HfZr3O8 in P1 | GGA-PBEsol | hole mass (harmonic mean over directions) 1.900 m_e
C₃H₁₂AlN in R3m, No. 160 | optB88-vdW (remark: doubtful) | hole mass (harmonic mean over directions) 3.679 m_e
La₂MgSiO₆ in R-3, No. 148, -3.6% biaxial strain in the (0001) plane, other dimensions held | GGA-PBEsol (remark: doubtful) | hole mass (harmonic mean over directions) 1.717 m_e
LuLiCl₄ in I4₁/a, No. 88, +2.4% biaxial strain in the (100) plane, other dimensions held | r²SCAN (remark: doubtful) | hole mass (harmonic mean over directions) 1.125 m_e
Li₂SnF₆ (lithium hexafluorostannate) in P321, No. 150, -1% biaxial strain in the (10-10) plane | r²SCAN+D3(BJ)-ATM (remark: doubtful: the cell may not be fully relaxed) | hole mass (harmonic mean over directions) 8.920 m_e
Al₄GaSc₃N₈ in Cm, No. 8, +2% biaxial strain in the (010) plane | r²SCAN | hole mass (harmonic mean over directions) 1.165 m_e | energy relative to the unstrained cell 9.123 meV/atom | mean in-plane stress, positive in tension 6.271 GPa
YSrF₅ in P4/mmm, No. 123, on the lattice of SrLaF5 | GGA-PBEsol (remark: doubtful) | hole mass (harmonic mean over directions) 3.251 m_e
Hf2Ni2AlAs in I-42d, +1% uniaxial strain along [001] | HSE (remark: doubtful) | hole mass (harmonic mean over directions) 0.509 m_e
HfO2 in P42/nmc, +1.6% uniaxial strain along [110] | AK13 (remark: doubtful) | hole mass (harmonic mean over directions) 1.700 m_e
ZnHgCd₃S₅ in R3m, No. 160 | r²SCAN | hole mass (harmonic mean over directions) 0.351 m_e
CaC₂N₂S₂ in C2/c, No. 15 | DFT-LDA (remark: doubtful) | hole mass (harmonic mean over directions) 1.226 m_e
15R-silicon carbide, -0.8% uniaxial strain along [1-100] | mBJ | hole mass (harmonic mean over directions) 0.714 m_e [experimental value: unstrained SiC (α, P63mc): hole mass 1 m_e (weighted average)]
As2OS2 in P4/nmm | rVV10 (remark: doubtful: the gap is so narrow that the bands may be inverted) | hole mass (harmonic mean over directions) 0.062 m_e
Na₃ClBr₂ in P-3m1, No. 164 | SCAN+rVV10 | hole mass (harmonic mean over directions) 1.105 m_e
SnSi₅N₈ in Pm, No. 6, +6.75% shear strain between [010] and [001] | MGGAC | hole mass (harmonic mean over directions) 1.211 m_e | median energy of the optical transitions 10.60 eV
ZrPt2S6 in C2/m | vdW-DF-cx | hole mass (harmonic mean over directions) 1.947 m_e
Zn₃Cd₂MgS₆ in P3m1, No. 156, +2% biaxial strain in the (11-20) plane | r²SCAN | hole mass (harmonic mean over directions) 0.610 m_e | energy relative to the unstrained cell 6.220 meV/atom | mean in-plane stress, positive in tension 2.378 GPa
CsKIn2F6 in R3, +1.6% biaxial strain in the (10-10) plane | r²SCAN (remark: doubtful) | hole mass (harmonic mean over directions) 1.845 m_e
rock-salt RbF in Fm-3m, +1% uniaxial strain along [001] | GGA-PBEsol (remark: doubtful) | hole mass (harmonic mean over directions) 2.717 m_e
Mg₂SrTe₃ in P-3m1, No. 164 | LDA (VWN) | hole mass (harmonic mean over directions) 0.272 m_e
α-silver gallium oxide in R-3m, No. 166, +1.6% uniaxial strain along [0001] | HSE (remark: doubtful) | hole mass (harmonic mean over directions) 0.697 m_e
AlGaZnS₄ in I-4, No. 82 | r²SCAN | hole mass (harmonic mean over directions) 0.563 m_e
CI3F3Ge in C2/m | r²SCAN+D3(BJ) (remark: doubtful) | hole mass (harmonic mean over directions) 1.709 m_e
ZnK₄AsP in R3m, No. 160 | DFT-LDA (remark: doubtful) | hole mass (harmonic mean over directions) 2.212 m_e